First-principles data

DFT-PBE run on TaNbN2 [Imm2] finished: heat of formation = -1.1 eV per atom
HSE06@PBE run on orthorhombic Ba2Ta2O7 [Imma], +2.25% (010) biaxial strain, out-of-plane dimension fixed finished: calculated direct gap Eg,dir = 5.079 eV
DFT (LDA) run on PdIrGe [P63/mmc] finished: N(E) within ~0.2 eV of EF = 0.551 states/eV per atom
r2SCAN+rVV10 run on rhombohedral In2Ga2AlP5 [R3m], -2.4% biaxial strain parallel to (0001) finished: average electron effective mass = 0.36 mₑ
DFT-PBEsol run on hexagonal Ni3CuIn2 [P-6m2], at 3 gigapascals finished: lattice parameter along the a axis = 4.243 Å, unit-cell edge length c = 5.181 Å, mass density = 9.646 g/cm3, mean distance to the closest neighbouring atom = 2.492 Å, min. In–1NN distance = 2.450 Å, largest In–ligand distance in the first coordination shell = 2.775 Å
DFT-PBE run on rhombohedral LaBiFe2O6 [R3], +2% biaxial strain parallel to (0001) finished: net magnetic moment μ = 0.0 μ_B/atom
DFT-r2SCAN run on rhombohedral KTaS3 [R3m], at 4 gigapascals finished: relative volume change = -5.729 %
DFT-r2SCAN run on orthorhombic Pb3SnS2Se2 [Pmmm], -3% axial strain in the [100] direction finished: volume per atom = 27 A^3/atom